Calculated properties

a shorted capacitor of polar (Pca21) Hf0.5Zr0.5O2 (001) between Mo(110) electrodes, 8 cation planes thick, ordered alloy, bcc Mo strained to fit the film, abrupt single-domain model, polarization counted from cubic fluorite, with 1/2 O removed for each outermost cation at its top interface, polarized away from the top interface; RPBE on r2SCAN+rVV10 geometries (remark: not checked against measurements); out-of-plane electric field in the film (negative if it opposes the polarization) -0.2 MV/cm